Computed values

compound	space group	system	method	remark	result
Ti7TaN8	#225	(110) surface, Ti3TaN4-terminated, with Ti4N4 beneath	r2SCAN	-	work function 3.3 eV
MgAl2O4 spinel	#227	(110) surface, terminated by a half-occupied layer of Al, with O beneath, from the bulk band edges	HSE06	-	E_vac − E_CBM 0.8 eV
LaRh2SnGe	#129	(100) surface, LaRh2SnGe-terminated, with LaRh2SnGe beneath	r2SCAN	-	E_surf 1.1 J m-2
LaBiIn2Se4	P2/m	(10-1) surface, ending in half a plane of BiIn over Se	r2SCAN+rVV10	-	tensile surface stress τ averaged over in-plane directions -0.1 N/m
CuCrZrS4	#74	(011) surface, terminated by a half-occupied layer of Cr, with Cu beneath	r2SCAN	-	work function 5.0 eV
Cr3TeI6Cl	#156	-	r2SCAN+U+rVV10	-	layer height h from lowest to highest nucleus 3.20 Å; interlayer distance in the bulk crystal 6.48 Å; minimum interatomic separation between neighbouring layers 4.01 Å
MgCrO4	C2/m	(110) surface, ending in O over O and Mg, from the bulk band edges	r2SCAN	-	E_vac − E_CBM 4.7 eV
Rb4ThMo4O16	C2/c	N on O's site, site 8f at 0.06 0.44 0.37	DD-RSH-CAM	further charges may be stable	(3+/2+) level relative to the valence band maximum 1.43 eV; (3+/2+) level's depth below the conduction band minimum 5.82 eV; (2+/+) level relative to the valence band maximum 2.83 eV; (2+/+) level's depth below the conduction band minimum 4.42 eV; (+/−) level relative to the valence band maximum 3.59 eV; (+/−) level's depth below the conduction band minimum 3.66 eV